Q: What does r2SCAN+U+rVV10 give for monoclinic CaMn5Cl12 in C2/m?
A: The nearest neighbours (Mn–Cl) is 2.54 Å and the nearest neighbours (Ca–Cl) is 2.70 Å.

Q: What does r2SCAN meta-GGA give for tetragonal Ni4PtZn5 in P4/mmm?
A: The nearest neighbours (Ni–Zn) is 2.47 Å and the nearest neighbours (Pt–Zn) is 2.66 Å.

Task: estimate the r2SCAN meta-GGA result for Li2RaSiS4 in I-42m.
Answer: nearest neighbours (Si–S) 2.14 Å, nearest neighbours (Li–S) 2.57 Å and nearest neighbours (Ra–S) 3.23 Å

Q: What does r2SCAN meta-GGA give for rhombohedral SrMgPdAg in R3m?
A: The nearest neighbours (Mg–Pd) is 2.70 Å, the nearest neighbours (Mg–Ag) is 2.77 Å and the nearest neighbours (Sr–Pd) is 3.14 Å.

Q: What does r2SCAN+rVV10 give for monoclinic Tb(NO3)3 in P21/c?
A: The nearest neighbours (N–O) is 1.22 Å and the nearest neighbours (Tb–O) is 2.33 Å.

Q: What does r2SCAN meta-GGA give for monoclinic Bi5Sb2O12 in C2/m?
A: The nearest neighbours (Sb–O) is 2.01 Å and the nearest neighbours (Bi–O) is 2.23 Å.

Task: estimate the r2SCAN meta-GGA result for tetragonal Zr2Cu in I4/mcm.
Answer: nearest neighbours (Cu–Cu) 2.51 Å and nearest neighbours (Zr–Cu) 2.83 Å

Q: What does r2SCAN meta-GGA give for hexagonal Mg6ZnAl2 in P-62m?
A: The nearest neighbours (Mg–Zn) is 2.76 Å and the nearest neighbours (Mg–Al) is 2.91 Å.

Q: What does r2SCAN+rVV10 give for rhombohedral Rb2MgZnCl6 in R-3m?
A: The nearest neighbours (Zn–Cl) is 2.43 Å, the nearest neighbours (Mg–Cl) is 2.48 Å and the nearest neighbours (Rb–Cl) is 3.50 Å.

Q: What does r2SCAN meta-GGA give for trigonal RbK2YbV2O8 in P-3m1?
A: The nearest neighbours (V–O) is 1.65 Å, the nearest neighbours (Yb–O) is 2.21 Å, the nearest neighbours (K–O) is 2.60 Å and the nearest neighbours (Rb–O) is 3.07 Å.

Q: What does r2SCAN meta-GGA give for hexagonal La3IrGa3Sn2 in P-62m?
A: The nearest neighbours (Ir–Ga) is 2.76 Å, the nearest neighbours (La–Ir) is 2.93 Å and the nearest neighbours (Ga–Sn) is 3.09 Å.

Q: What does r2SCAN+rVV10 give for monoclinic C13H10FNO4S in Pc?
A: The nearest neighbours (C–H) is 1.08 Å, the nearest neighbours (O–N) is 1.23 Å, the nearest neighbours (C–F) is 1.34 Å, the nearest neighbours (C–C) is 1.39 Å and the nearest neighbours (O–S) is 1.45 Å.

Q: What does r2SCAN meta-GGA give for tetragonal CaRu2C2 in I4/mmm?
A: The nearest neighbours (Ru–C) is 2.05 Å and the nearest neighbours (Ca–Ru) is 3.12 Å.

Task: estimate the r2SCAN meta-GGA result for cubic LaAu2Sn in Fm-3m.
Answer: nearest neighbours (Au–Sn) 3.13 Å and nearest neighbours (La–Au) 3.13 Å

Q: What does r2SCAN meta-GGA give for tetragonal ScFeNiP2 in I-4m2?
A: The nearest neighbours (Fe–P) is 2.22 Å, the nearest neighbours (Ni–P) is 2.22 Å and the nearest neighbours (Sc–P) is 2.88 Å.

Q: What does r2SCAN meta-GGA give for tetragonal Li2NpCl6 in P42/mnm?
A: The nearest neighbours (Li–Cl) is 2.58 Å and the nearest neighbours (Np–Cl) is 2.61 Å.

Q: What does r2SCAN meta-GGA give for orthorhombic Au14SnSb in Amm2?
A: The nearest neighbours (Au–Sb) is 2.76 Å, the nearest neighbours (Au–Sn) is 2.76 Å and the nearest neighbours (Au–Au) is 2.78 Å.

Task: estimate the r2SCAN meta-GGA result for orthorhombic LaMoB4 in Pbam.
Answer: nearest neighbours (B–B) 1.75 Å, nearest neighbours (Mo–B) 2.42 Å and nearest neighbours (La–B) 2.80 Å

Q: What does r2SCAN+rVV10 give for triclinic C3H8Cl5N2NaO2Os in P-1?
A: The nearest neighbours (O–H) is 0.97 Å, the nearest neighbours (N–H) is 1.02 Å, the nearest neighbours (C–H) is 1.08 Å, the nearest neighbours (C–N) is 1.33 Å, the nearest neighbours (Os–N) is 2.02 Å and the nearest neighbours (H–Cl) is 2.31 Å.

Q: What does r2SCAN meta-GGA give for hexagonal Hf4SnSiC2 in P-6m2?
A: The nearest neighbours (Hf–C) is 2.27 Å, the nearest neighbours (Hf–Si) is 2.80 Å and the nearest neighbours (Hf–Sn) is 3.06 Å.

Task: estimate the r2SCAN meta-GGA result for monoclinic Ba6MgAu3 in P21/m.
Answer: nearest neighbours (Au–Au) 3.02 Å, nearest neighbours (Mg–Au) 3.14 Å and nearest neighbours (Ba–Au) 3.25 Å

Q: What does r2SCAN+rVV10 give for tetragonal Ba2AuTe2F2 in P-4m2?
A: The nearest neighbours (Ba–F) is 2.68 Å and the nearest neighbours (Au–Te) is 2.70 Å.

Task: estimate the r2SCAN meta-GGA result for CaAg5SbO6 in P-31c.
Answer: nearest neighbours (Sb–O) 2.00 Å, nearest neighbours (Ag–O) 2.10 Å and nearest neighbours (Ca–O) 2.34 Å

Q: What does r2SCAN+rVV10 give for monoclinic YBiTe3 in P21/m?
A: The nearest neighbours (Bi–Te) is 3.02 Å and the nearest neighbours (Y–Te) is 3.03 Å.

Task: estimate the r2SCAN meta-GGA result for trigonal BaBePH in P3m1.
Answer: nearest neighbours (Be–H) 1.45 Å, nearest neighbours (Be–P) 2.35 Å and nearest neighbours (Ba–H) 2.45 Å

Q: What does r2SCAN meta-GGA give for SrPd4Al6 in P-6m2?
A: The nearest neighbours (Pd–Al) is 2.54 Å and the nearest neighbours (Sr–Pd) is 3.30 Å.

Task: estimate the r2SCAN meta-GGA result for tetragonal CaZrRh in P4/nmm.
Answer: nearest neighbours (Zr–Rh) 2.65 Å and nearest neighbours (Ca–Rh) 3.11 Å

Q: What does r2SCAN meta-GGA give for tetragonal La4CuZn3 in P4/mmm?
A: The nearest neighbours (La–Cu) is 3.18 Å and the nearest neighbours (La–Zn) is 3.23 Å.

Task: estimate the r2SCAN+rVV10 result for monoclinic C2H14N2O6P2 in P21/c.
Answer: nearest neighbours (H–O) 1.02 Å, nearest neighbours (H–N) 1.04 Å, nearest neighbours (C–H) 1.09 Å, nearest neighbours (H–P) 1.40 Å and nearest neighbours (P–O) 1.51 Å

Task: estimate the r2SCAN meta-GGA result for hexagonal Zr4InC2Te in P-6m2.
Answer: nearest neighbours (Zr–C) 2.33 Å, nearest neighbours (Zr–Te) 2.95 Å and nearest neighbours (Zr–In) 3.18 Å

Q: What does r2SCAN meta-GGA give for Ba4Ag6F19 in I23?
A: The nearest neighbours (Ag–F) is 2.10 Å and the nearest neighbours (Ba–F) is 2.67 Å.

Task: estimate the r2SCAN+rVV10 result for C13H13N5S in P-1.
Answer: nearest neighbours (H–N) 1.04 Å, nearest neighbours (C–H) 1.08 Å, nearest neighbours (C–N) 1.15 Å and nearest neighbours (C–S) 1.63 Å